Computed values

A vanadium atom occupying a titanium lattice site (site 3 of 3) in trigonal TiWCN (space group P3) (1 of 9 replaced) was studied in r²SCAN, where its substitutional energy equals 0.60 eV.

Within optB88-vdW, a platinum atom occupying a selenium lattice site (site 2 of 2) in 2H epsilon-gallium(II) selenide (1 of 16 replaced) (remark: doubtful: it includes the strain energy of another functional's geometry) is found to have a substitutional energy of 1.61 eV.

A zirconium atom occupying a vanadium lattice site in tetragonal Ti2V2GeSi (space group P4mm) (1 of 8 replaced) was studied in PBEsol, where its substitutional energy equals 0.82 eV.

Within MACE-MPA-0 (machine-learned potential), Bi substituting for Si in MgLaRhSi2 (space group I-4m2) (1 in 10) is found to have a substitutional energy of 0.98 eV.

Within HSE06, Cd substituting for Zn in Zn2Si3O8 (space group C2/m) (1 in 6) is found to have a substitutional energy of 1.75 eV.

Within mBEEF, a silver atom occupying a copper lattice site in cubic HfCu4Al (space group F-43m) (1 of 16 replaced) (remark: doubtful: it includes the strain energy of another functional's geometry) is found to have a substitutional energy of 0.81 eV.

A niobium atom occupying a molybdenum lattice site in hexagonal TaWMo2Co12 (space group P-6m2) (1 of 6 replaced) was studied in PBEsol, where its substitutional energy equals -0.52 eV.

Within HSE06, Hf substituting for Sn in L12 Ni3Sn (space group Pm-3m) (1 in 8) (remark: doubtful: it includes the strain energy of another functional's geometry) is found to have a substitutional energy of -1.29 eV.

Within r²SCAN, a gallium atom occupying an indium lattice site (next to 3 Ag and 9 In) in trigonal Ag3In4Sn (space group P3m1) (1 of 16 replaced) (remark: doubtful: the cells may differ in a second way, such as a distortion that only some of them made, so their differences needn't come from the stated change) is found to have a substitutional energy of 0.12 eV.

A lithium atom occupying a silicon lattice site (site 2 of 2) in moganite (silicon dioxide) (space group C2/c) (1 of 18 replaced) was studied in LDA (remark: doubtful: it includes the strain energy of another functional's geometry), where its substitutional energy equals 11.16 eV.

I substituting for Te (site 1 of 5) in MgCd2ZnTe4 (space group C2) (1 in 16) was studied in HSE06 (remark: doubtful: it includes the strain energy of another functional's geometry), where its substitutional energy equals 1.38 eV.

Within r²SCAN, an iodine atom occupying a tellurium lattice site in tetragonal Li2MgGeTe4 (space group I-4) (1 of 16 replaced) is found to have a substitutional energy of -0.13 eV.

Sc substituting for Pb in pyrite-type PbO2 (space group Pa-3) (1 in 8) was studied in PBEsol, where its substitutional energy equals -5.03 eV.

Within MS-PBEl, a strontium atom occupying an yttrium lattice site (site 3 of 3) in tetragonal MgY3Ag4 (space group P4/mmm) (1 of 12 replaced) (remark: doubtful: it includes the strain energy of another functional's geometry) is found to have a substitutional energy of 0.69 eV.

Ru substituting for In (site 4 of 4) in In6P5As (space group Pmm2) (1 in 12) was studied in PBEsol (remark: doubtful), where its substitutional energy equals 1.62 eV.

A silver atom occupying a palladium lattice site (next to 2 Ge and 9 Pd) in monoclinic Pd5Ge (space group C2/m) (1 of 30 replaced) was studied in BEEF-vdW (remark: doubtful: it includes the strain energy of another functional's geometry), where its substitutional energy equals 0.44 eV.

Within r²SCAN, a cesium atom occupying a potassium lattice site (12-fold site) in tetragonal K3CrO8 (space group I-42m) (1 of 6 replaced) is found to have a substitutional energy of 0.32 eV.

A selenium atom occupying a tellurium lattice site (site 1 of 5) in monoclinic Cd4Zn2STe5 (space group Cm) (1 of 15 replaced) was studied in PBEsol, where its substitutional energy equals -0.47 eV.

Within r²SCAN, a magnesium atom occupying a sodium lattice site in monoclinic Na2CS3 (sodium thiocarbonate) (space group C2/c) (1 of 12 replaced) is found to have a substitutional energy of 0.46 eV.

Ge substituting for Si in chalcopyrite MgSiAs2 (space group I-42d) (1 in 16) was studied in rMS-RPBEl (remark: doubtful: it includes the strain energy of another functional's geometry), where its substitutional energy equals 0.18 eV.

Within r²SCAN, a nitrogen atom occupying a boron lattice site in tetragonal Mg2Sc2Ir4B (space group I4/mmm) (1 of 4 replaced) is found to have a substitutional energy of 1.65 eV.

Within rVV10, a bromine atom occupying a tellurium lattice site in tetragonal Zr3Te2 (space group I4/mmm) (1 of 10 replaced) is found to have a substitutional energy of -0.31 eV.

Within r²SCAN, a rhodium atom occupying an iridium lattice site in hexagonal CaIrO3 (calcium iridate) (space group P6322) (1 of 6 replaced) is found to have a substitutional energy of -0.54 eV.

Within TM, a cadmium atom occupying a niobium lattice site in L12 NbRu3 (1 of 8 replaced) (remark: doubtful: it includes the strain energy of another functional's geometry) is found to have a substitutional energy of 2.84 eV.

Within r²SCAN, a copper atom occupying an iron lattice site (next to 6 Fe, 5 Mn and 3 Ni) in rhombohedral Mn3Fe3Ni (space group R3m) (1 of 12 replaced) (remark: doubtful: the cells may be in different spin or electronic states, so their differences needn't come from the stated change) is found to have a substitutional energy of 0.14 eV.

A hafnium atom occupying a scandium lattice site (site 4 of 4) in monoclinic YSc4AlN6 (space group Pm) (1 of 16 replaced) was studied in PBEsol (remark: doubtful: it relaxed to a cell whose proportions differ from the given one's by over 8%), where its substitutional energy equals -0.51 eV.

A rubidium atom occupying a cesium lattice site in tetragonal Cs2NaErF6 (space group I4/mmm) (1 of 6 replaced) was studied in r²SCAN (remark: not the ground state; doubtful: the cell isn't fully relaxed), where its substitutional energy equals -3.21 eV.

A magnesium atom occupying a lithium lattice site in orthorhombic LiBeSb (space group Cmc21) (1 of 8 replaced) was studied in HSE06, where its substitutional energy equals 1.87 eV.

Se substituting for O (5-fold site) in Sr2NiPoO6 (space group C2/m) (1 in 18) was studied in mBEEF (remark: doubtful: it includes the strain energy of another functional's geometry), where its substitutional energy equals 3.78 eV.

A gallium atom occupying a zinc lattice site (5-fold site) in monoclinic Ca3Cu3Zn8 (space group C2/m) (1 of 16 replaced) was studied in PET-OMat-S (machine-learned potential), where its substitutional energy equals -0.25 eV.

Within r²SCAN, a fluorine atom occupying an oxygen lattice site in cubic Ba2YSnO6 (space group Fm-3m) (1 of 18 replaced) is found to have a substitutional energy of -3.60 eV.

Within MACE-MPA-0 (machine-learned potential), an aluminum atom occupying a gallium lattice site in tetragonal LaY3Ga4 (space group P4/mmm) (1 of 16 replaced) is found to have a substitutional energy of 0.41 eV.